ordered BaIn$_{0.5}$Al$_{0.5}$ (space group Amm2, no. 38); r²SCAN; formation energy per atom -0.3 eV per atom
Lu$_{5}$Sn$_{3}$O (space group P6$_{3}$/mcm, no. 193); r²SCAN; formation energy per atom -1.3 eV per atom
CdBe$_{2}$Se$_{3}$ (space group Fdd2, no. 43); r²SCAN; formation energy per atom -0.8 eV per atom
MgAg$_{4}$Ga$_{4}$ (space group C2/m, no. 12); r²SCAN; formation energy per atom 0.0 eV per atom